Calculated properties

Calculations on a Zn atom (bonded to 5 O at 1.96 to 2.36 Å) in amorphous InGaZnO4 quenched at 3 K/ps (defect-free quenched configuration #5) with DFT (r2SCAN) (remark: such values missed their lab check; a learned potential made the glass) yield a quadrupole coupling C_Q of ⁶⁷Zn of 27.2 MHz and a field-gradient asymmetry η of 0.28.